amorphous InGaZnO4 with a surface OH density of 6.9 nm⁻², band of the antisymmetric C-H stretch of CH3 bonded to Al (4 modes per cell) at the reacting site after the step O-H* + AlMe3 → O-AlMe2* + CH4, 1.2 nm² surface cell; r2SCAN+rVV10 (remark: one small patch, and a learned potential made the glass; the product may have lower forms); bond length averaged over the stretching bonds: 1.097 Å; longitudinal Cartesian force constant between the bonded atoms: 29.3 eV/Å²
α-cristobalite SiO2(101) slab bearing 4.9 single silanols (≡Si-OH) per square nanometer of surface, band of the symmetric Si-C stretch of CH3 bonded to Si (mixed with the symmetric Si-O stretch of O bonded to two Si; one mode per cell) at the reacting site before the step O-SiMe3* + Si2Cl6 → O-Si(SiCl3)Cl2* + SiMe3Cl (earlier: SiMe3(NMe2) binds at O-H and loses NMe2 as HNMe2; SiCl3 = trichlorosilyl), 1.6 nm² surface cell; PBEsol; bond length averaged over the stretching bonds: 1.864 Å
adsorbate-free Rh(111), band of the symmetric Rh-O stretch of O bonded to C and three Rh (mixed with the motion of the slab's own bonds; skeletal bend at Rh bonded to O and 9 Rh; one mode per cell) at the reacting site before the step OMe* → O* + CH3* (earlier: OMe is adsorbed alone), 1.0 nm² surface cell; rev-vdW-DF2; bond length averaged over the stretching bonds: 2.134 Å
TiN(100), clean surface, band of the symmetric Si-C stretch of CH3 bonded to Si (one mode per cell) at the reacting site after the step SiMe3Cl → SiMe3* + Cl*, 1.2 nm² surface cell; r2SCAN+rVV10 (remark: the product may have lower forms); bond length averaged over the stretching bonds: 1.884 Å; longitudinal Cartesian force constant between the bonded atoms: 13.1 eV/Å²
clean h-La2O3(0001) surface, band of the Hf-O stretch of O bonded to Hf and two La (one mode per cell) at the reacting site after the step HfCl4 → HfCl3* + Cl*, 1.2 nm² surface cell; PBEsol (remark: other bonds also changed, which the equation doesn't show; the product may have lower forms); bond length averaged over the stretching bonds: 1.911 Å
Si(100)-(2×1), with one H on each dimer atom, band of the C-H stretch of CH bonded to two C and Si (one mode per cell) at the reacting site after the step Si-H* + CoCp2 → Si-C5H5* + CoH(C5H5), 1.2 nm² cell; rev-vdW-DF2 (remark: the product may have lower forms); bond length averaged over the stretching bonds: 1.105 Å
β-Si3N4(0001) covered with NH2 (6.0 nm⁻²) and NH (6.0 nm⁻²), band of the antisymmetric Si-N stretch of NH bonded to two Si (one mode per cell) at the reacting site after the step N-H* + SiCl4 → N-SiCl3* + HCl, 1.5 nm² surface cell; rev-vdW-DF2 (remark: the product may have lower forms); bond length averaged over the stretching bonds: 1.693 Å
ZB ZnS(110) at a coverage of 1 H2S per top-layer Zn (2/3 as H2S*, 1/3 as SH* + H*), band of the symmetric S-H stretch of hydrogen-bonded SH2 bonded to Zn (one mode per cell) at the reacting site after the step S-H* + MoO2Cl2 → S-MoO2Cl* + HCl, 1.2 nm² surface cell; r2SCAN+rVV10 (remark: the product may have lower forms); bond length averaged over the stretching bonds: 1.368 Å; longitudinal Cartesian force constant between the bonded atoms: 20.1 eV/Å²; H···S H-bond distance: 2.48 Å